[HSEsol] GaB2P2Sb(11-20) (space group #156), 7.2 Å film: computed lowest direct bandgap = 1.236 eV